formula	symmetry	case	theory	remark	result
amorphous In-Ga-Zn oxide (In:Ga:Zn = 3:1:1)	-	metal atom (of those within 4 Å) whose 1s level changes most at an O vacancy (charge +2)	HSE06 ΔSCF on r2SCAN geometries	not checked against measurements; a learned potential made the glass; without the cell's charged background, about 0.2 eV higher per unit of positive charge; some sites aren't minima in HSE06; some sites include a lasting rearrangement of the glass	ΔE_B(In 3d) relative to the In average in the defect-free film (mean of 10 sites where the atom is In) 0.46 eV; lowest shift in In 3d core-electron binding energy (ΔCEBE) among 10 indium sites, measured from the indium mean in the defect-free film 0.10 eV; E_b(In 3d, highest of 10 In sites) − E_b(In 3d, defect-free film mean) 0.88 eV; In 3d XPS binding-energy shift from the element's average in the defect-free film (mean over the 3 sites 4-fold coordinated by O) 0.72 eV; In 3d XPS binding-energy shift from the element's average in the defect-free film (mean over the 7 sites 5-fold coordinated by O) 0.35 eV
CH3Cl adsorbed on the W (110) facet	-	-	detailed balance with unit sticking on optB88-vdW//rev-vdW-DF2	the same calculation in rev-vdW-DF2 missed its lab check on binding energies	log10(k_des/s⁻¹) at 200 °C 8.5; log10(k_des/s⁻¹) at 300 °C 9.6; log10(k_des/s⁻¹) at 400 °C 10.3
bare α-Al2O3(1-102)	-	recoil ejection of Al from the surface, kick along the outward normal to the Al atom, which has 5 Al-O bonds to the surface and lies 0.41 Å below the highest atom, 1.22 nm² cell at 0 K, one trajectory after a recoil of 19.8 eV	r2SCAN molecular dynamics	-	net potential-energy increase ΔE_p after 4.59 fs 1.70 eV; net potential-energy increase ΔE_p after 9.53 fs 4.86 eV; net potential-energy increase ΔE_p after 14.11 fs 7.21 eV; net potential-energy increase ΔE_p after 20.33 fs 9.54 eV; net potential-energy increase ΔE_p after 27.47 fs 10.78 eV; net potential-energy increase ΔE_p after 33.87 fs 11.72 eV
InGaZnO4 (amorphous, 6.9 surface OH per nm²)	-	surface O atom (bonded to H and Ga, and to Zr of the adsorbate; 0.7 Å below the adsorbate-free surface's top heavy atom) beside intact adsorbed ZrCl4, coverage 0.86 per nm²	HSE06 ΔSCF on r2SCAN+rVV10 geometries	its lab check passed, but had no case like this; one small patch, and a learned potential made the glass; the surface is metastable, as it has a lower form; a bond of the surface opens	O 1s XPS peak position on a binding-energy scale zeroed at the adsorbate-free surface's vacuum level and calibrated with one measured line 536.80 eV; O 1s CLS relative to the substrate component 2.26 eV
α-cristobalite SiO2(101) with 2.4 OSiMe3 and 2.4 OH per nm²	-	surface O atom (bonded to H and Si, and to Al of the adsorbate; 3.3 Å below the adsorbate-free surface's top heavy atom) beside intact adsorbed AlMe2(OiPr), coverage 0.61 per nm²	HSE06 ΔSCF on r2SCAN+rVV10 geometries	its lab check passed, but had no case like this; one of several forms of this termination	O 1s XPS peak position on a binding-energy scale zeroed at the adsorbate-free surface's vacuum level and calibrated with one measured line 538.83 eV; O 1s CLS relative to the substrate component 1.60 eV
substitutional Fe on the Li site at the 180° (11-20) domain wall of LiNbO3 (R3c)	-	the Y wall, charge +2, defect at (0.25, 0.25, 0.25) of the non-polar parent's rhombohedral cell, one defect per 82 Å² of wall	LDA on r2SCAN+rVV10 geometries	not checked against measurements; uncorrected for its images' field, which can attract the wall	domain-wall step barrier through the defect, easier direction 0.631 eV; barrier to the wall stepping through the defect in the less favorable direction 0.678 eV; overall migration barrier of the domain wall past the defect in the easier direction 0.680 eV; highest overall energy barrier for domain-wall motion past the defect in the harder direction 0.711 eV
gas-phase reaction AsH2Cl → AsH2 + Cl	-	-	r2SCAN-D4//PBE0-D3(BJ)	-	bond strength as the dissociation enthalpy at T = 298 K 305.9 kJ/mol
rhombohedral molybdenum disulfide	-	Ti in an interstitial position (Ti_i)	HSE06	a lower state may be missing; a less sure level; may be too deep; less sure for a partly filled d or f shell; a charge may not be stable; this method missed its lab check	(+2/+1) CTL above the VBM 0.99 eV; (+2/+1) CTL below the CBM 0.35 eV; (+1/0) CTL above the VBM 1.18 eV; (+1/0) CTL below the CBM 0.16 eV
In-Ga-Zn oxide (amorphous, 1:1:2 metal atomic ratio)	-	O atom (neighbours In at 2.13 Å (which has 5 O), In at 2.21 Å (5 O), In at 2.23 Å (6 O), In at 2.27 Å (6 O); 2.52 Å from the defect) at interstitial H (charge -1; as H on metal; nearest metals Zn at 1.5 Å, In at 2.0 Å, In at 3.3 Å, Zn at 3.6 Å and In at 3.7 Å)	r2SCAN	such values missed their lab check; a learned potential made the glass; usually not the lowest form at this charge; includes a lasting rearrangement of the glass	C_Q (e²qQ/h) of ¹⁷O -3.34 MHz; quadrupole asymmetry parameter η 0.44
a-Si3N4 slab terminated by NH2 (4.3 nm⁻²) and NH (4.3 nm⁻²)	-	reaction NH2* + CF3C2H4SH → C3H4F3S* + NH3, 1.16 nm² cell	optB88-vdW//r2SCAN+rVV10	not checked against measurements; its edge-sharing tetrahedra may be unusually reactive; one patch of a glass that a learned potential made; the slab has a lower form	reaction energy from the separated reactants to the adsorbed products -1.01 eV; overall reaction energy, separated reactants to separated products -0.44 eV; by-product desorption energy 0.57 eV
Ir-Sn compound IrSn2	Fm-3m	r2SCAN structure	LAK + Boltzmann transport with a constant mean free path	the same calculation in r2SCAN missed its lab check	ordinary low-field Hall coefficient R_H at 295 K (negative for electrons) 3.70 ×10⁻¹⁰ m³/C
otherwise H-passivated Si(111) surface	-	reaction B2H6(g) → BH3* + BH3(g) (dissociative adsorption) at two neighbouring top atoms (bare Si and bare Si), 1.15 nm² cell	r2SCAN+rVV10	-	length of the newly formed B-Si bond in the product 2.02 angstrom
gas-phase dissociative electron attachment e⁻ + YHEt2 → YEt2⁻ (rearranged) + H	-	-	PBE0-D3(BJ)//ωB97X-D3(BJ)	not checked against measurements	thermochemical threshold E_th(0 K) 2.27 eV
Si(OEt)4 adsorbed on bare Co(0001)	-	coverage 0.68 per nm², intact	rev-vdW-DF2	the same calculation in r2SCAN+rVV10 missed its lab check	E_ads (negative for stable adsorption) -1.25 eV
amorphous WO3 with 4.1 OH per nm² (a model of tungsten's native oxide) versus methylated amorphous SiO2 (a model of SiOCH), with 2.8 Si-CH3 and 1.4 OH per nm²	-	initial uptake of bis(ethylcyclopentadienyl)ruthenium after the inhibitor trimethoxy(propyl)silane (100 Pa; a full layer wherever it stays), precursor at 10 Pa	transition-state theory on optB88-vdW//r2SCAN+rVV10 (no better than guessing on published processes)	r2SCAN+rVV10 missed its lab check on sticking probabilities; first steps on ideal surfaces, not a film's selectivity; one patch of a glass that a learned potential made; the limits are for a further step that takes 1 s or no time; the slab may have a lower form; this approach missed its lab check on selectivity; uptake on SiOCH may be too high; uptake on oxidised W is rough	lower bound on log₁₀(r_W,ox/r_SiOCH) for oxidized W at 150 °C -15.3; upper limit of log10 of the uptake rate on oxidized W over that on SiOCH at 150 °C -11.6
Pd-Tl compound Pd2Tl	Pnma	r2SCAN structure, axes b < a < c	LAK + Boltzmann transport with a constant mean free path	not checked against measurements	transverse orbital magnetoresistance Δρ/ρ at Bλ = 100 T nm (averaged over three axes) 2.4 %; transverse orbital magnetoresistance Δρ/ρ at Bλ = 1000 T nm (averaged over three axes) 52 %; orbital Δρ/ρ (B ∥ I, three-axis average, Bℓ = 100 T nm) 1.5 %; orbital Δρ/ρ (B ∥ I, three-axis average, Bℓ = 1000 T nm) 31 %
a-WO3 with 4.1 OH/nm² (W native oxide model)	-	reaction O-H* + MoF6 → O-MoF5* + HF, 1.46 nm² cell, gas at 10 Pa	transition-state theory on HSE06-D3(BJ)//r2SCAN+rVV10	r2SCAN+rVV10 missed its lab check on sticking probabilities; an upper limit; one patch of a glass that a learned potential made; with estimated vibrations	log10 of the net rate per site in s⁻¹ at 150 °C, ignoring competing reactions -5.8; log10 of the net rate per site in s⁻¹ at 250 °C, ignoring competing reactions -4.8; log10 of the net rate per site in s⁻¹ at 350 °C, ignoring competing reactions -4.1; log10 of the net rate per site in s⁻¹ at 450 °C, ignoring competing reactions -3.6
gaseous CrOCl4	-	name: tetrachlorooxochromium	ωB97X-D3(BJ)	-	distance between Cr and O 1.500 angstrom; shortest centre–ligand Cr–Cl bond distance 2.147 angstrom; maximum centre-to-ligand Cr–Cl distance 2.292 angstrom; smallest ∠(Cl–Cr–Cl) 66 °; largest Cl–Cr–Cl bond angle 143 °; smallest angle subtended at chromium by its chlorine and oxygen neighbours 106 °
hexavanadium tridecaoxide	C2/m	-	optB88-vdW//rev-vdW-DF2	not checked against measurements; its phonons are doubtful; open d shells are described poorly without a U	free energy of formation at 200 °C from solid vanadium and O2 gas at 1 bar, with harmonic phonons -2.265 eV/atom; free energy of formation at 300 °C from solid vanadium and O2 gas at 1 bar, with harmonic phonons -2.202 eV/atom; free energy of formation at 400 °C from solid vanadium and O2 gas at 1 bar, with harmonic phonons -2.140 eV/atom
B–V pair (neutral atoms, isolated)	-	lowest electronic state found, spin-unrestricted	scalar-relativistic LDA	unlike r2SCAN's	net number of unpaired spins at a separation of 1.3 Å 0.00
Gd-doped polar orthorhombic ZrO2 (Pca2₁) with Gd on 18.8% of cation sites and charge-compensating vacancies on 4.69% of O sites	-	stress-free, one quasi-random Zr26Gd6O61 cell	r2SCAN+rVV10	the polar phase is strongly distorted; a more distorted form of the stress-free polar phase is lower	volume per cation 34.97 Å^3; ⟨δ_polar⟩ of the anions from fluorite sites 0.189 angstrom
gas-phase reaction InCl2(StBu) → InCl2(SH) + Me2C=CH2	-	-	ωB97M(2)//PBE0-D3(BJ)	not checked against measurements	reaction enthalpy at 298 K 80.9 kJ/mol
clean C54-TiSi2(001) slab	-	N atom (bonded to H and 2 C, and to Ti of the surface) of intact adsorbed pyrrole, coverage 0.64 per nm²	r2SCAN+rVV10	the thin slab distorts; the surface is metastable, as it has a lower form	N–H bond length 1.02 angstrom; N-C bond length (min) 1.44 angstrom; maximum bond distance r_max(N–C) 1.51 angstrom; N–Ti(surf) bond length 2.24 angstrom; height along the surface normal, measured from the adsorbate-free slab's topmost heavy atom 2.1 angstrom
Yb-doped polar orthorhombic Hf0.5Zr0.5O2 (Pca2₁) with Yb on 18.8% of cation sites and charge-compensating vacancies on 4.69% of O sites	-	stress-free, one quasi-random Hf13Zr13Yb6O61 cell	r2SCAN+rVV10	not checked against measurements; the polar phase is strongly distorted	B_VRH 214 GPa; polycrystalline shear modulus in the Hill approximation 90 GPa
bare Rh(111)	-	surface Rh atom (bonded to H and 9 Rh, and to Si of the adsorbate; 0.1 Å above the adsorbate-free surface's top heavy atom; one of 4 alike) beside reacted Si2H6 (split into H2Si2 (on Rh) and 4 × H (on Rh)), coverage 1.01 per nm²	r2SCAN ΔSCF on r2SCAN+rVV10 geometries	its lab check passed, but had no case like this; other products may be lower	Rh 3d5/2 binding energy (referenced to the Fermi level, calibrated to one measured line) 307.01 eV; Rh 3d5/2 CLS relative to the substrate component -0.21 eV; Rh 3d5/2 initial-state shift vs. the substrate line -0.46 eV; screening component of the substrate-referenced rhodium 3d5/2 binding-energy shift 0.25 eV
TiBr4 adsorbed on Ir(111), with a quarter layer of O in fcc hollows (2×2)	-	coverage 0.98 per nm², intact	vdW-DF2	not checked against measurements; at best metastable, as a reacted form is lower in r2SCAN+rVV10; a bond of the surface opens	E_ads (negative for stable adsorption) -1.60 eV
missing O atom near the interface of amorphous Hf0.5Zr0.5O2 with amorphous SiO2	-	3.1 Å into the amorphous SiO2 from interface 1, at a site bonded to 2 Si, Fermi level at the VBM of amorphous Hf0.5Zr0.5O2, against O2 molecules	r2SCAN	one site in one model; not converged with the cell's size; not checked against measurements	formation energy for a defect charge of +2 2.08 eV
gaseous TaCl2(OEt)⁻	-	doublet, anion of: dichloro(ethoxo)tantalum	ωB97X-D3(BJ)	-	Hirshfeld charge q(Ta) -0.02 e; lowest net atomic charge on Cl from Hirshfeld population analysis -0.36 e; most positive Hirshfeld charge on a single Cl atom -0.35 e; partial charge of the coordinated ethoxy group in the Hirshfeld scheme -0.27 e; Hirshfeld spin density on Ta 0.89; lowest Hirshfeld atomic spin density among the Cl atoms 0.04
HfO2	P21/c	baddeleyite structure, axes a < b < c, β = 100°, in uniaxial strain normal to (001), lateral lattice held	HSE06 on r2SCAN geometries	on a coarse k-mesh that may miss the band edges	bandgap at the r2SCAN peak stress 5.97 eV
aqueous equilibrium [AsO2(OH)2]⁻ + H3PO4 ⇌ [As(HPO4)(OH)4]⁻	-	ligand, in any protonation state: phosphate	r2SCAN-D4/SMD//B3LYP-D4 with no outer waters	not checked against measurements, and ωB97M-V/SMD's mean absolute error on binding constants is 8.1 log units	logarithm of the equilibrium constant (log_10 K) at 25 °C 2.5
Al–I bond-breaking step Al[MeC(NMe)2]I2* → Al[MeC(NMe)2]I* + I* on Al3Sc(111) (mixed Al/Sc termination)	-	Me-amd: N,N'-dimethylacetamidinate	RPBE//rev-vdW-DF2	an adsorbate has partly split	activation energy (E_a) relative to the adsorbed reactant state 0.07 eV
gaseous Al(GeH3)Cl2	-	name: dichloro(germyl)aluminium	ωB97M-V//ωB97X-D3(BJ)	not checked against measurements	IP_vert 10.35 eV; adiabatic ionisation energy 9.43 eV; electron affinity (vertical) 0.11 eV; electron affinity E(optimized neutral) − E(optimized anion) 1.18 eV; negative-ion vertical detachment energy 2.16 eV